Simulation summary

CdW gate on a-ZrO2 by r2SCAN (remark: a learned potential made the glass) → work function of the parted electrode 3.92 eV, unrelaxed work of separation 0.808 J/m²
BaMg2Bi2(0001)/Na3P(0001) by r²SCAN+rVV10 → work of separation 1.29 J/m², shortest distance across 2.60 Å, interface dipole 1.82 eV